Computed values

DFT (PBE) predicts that ZnCdSn2O6 (space group Cm) has a CBM effective mass of 0.18 m_e. DFT (PBE) predicts that the (010) surface plane of orthorhombic titanium orthosilicate (TiSiO4) (space group Cmmm, No. 65) (12.7 Å film) has an ionisation energy of 7.6 eV.